{"compound": "LaPd₅Sb", "space_group": "R3̄", "method": "HSE06", "calculated E_gap [eV]": 0.00}